DFT results

Pb₃SeTe₂ [Immm, orthorhombic]; DFT (r2SCAN); calculated widest gap near the Fermi level: 0.853 eV; calculated gap between filled and empty levels: 0.853 eV
ferroelectric NbLiO₃ [R3c, rhombohedral], Fe_Li, substitution level 1/8; hybrid DFT (HSE06) (remark: doubtful); calculated widest gap near the Fermi level: 1.880 eV; vs observed: undoped NbLiO3 (R3c): band gap = 4.0 eV (approximate value)
TlSe-type In₀.₅Ga₀.₅Te, Si_Ga, substitution level 1/8; hybrid DFT (HSE06); calculated widest gap near the Fermi level: 0.221 eV; calculated gap between filled and empty levels: 0.000 eV
YHBr2 [R3m], neutral H vacancy, 28-atom cell; rVV10; calculated widest gap near the Fermi level: 2.219 eV; calculated gap between filled and empty levels: 0.656 eV
AgYSrSTe₂ [Cmcm, orthorhombic], Va_Y⁰, 36-site supercell; DD-r2SCANH (remark: doubtful: the cell, or its vacuum, may be too small for this result); calculated widest gap near the Fermi level: 1.178 eV; net spin moment of the cell: 1 μB; largest spin moment on one atom: 0.138 μB
La₂BaTe₄ [Cmcm, orthorhombic], Va_Ba⁰, 28-site supercell; DFT-PBEsol; calculated widest gap near the Fermi level: 0.767 eV; calculated gap between filled and empty levels: 0.767 eV
tetragonal ADA (H₆AsNO₄), W_As, substitution level 1/4; revM11 (remark: doubtful); calculated widest gap near the Fermi level: 6.388 eV
Sn₂K₂S₅ [C2/c, monoclinic], Va_S⁰ (site 3 of 3), 36-site supercell; hybrid DFT (HSE06); calculated widest gap near the Fermi level: 2.090 eV; calculated gap between filled and empty levels: 2.090 eV; vs observed: undoped Sn2K2S5 (monoclinic, C2/c): band gap = 2.36 eV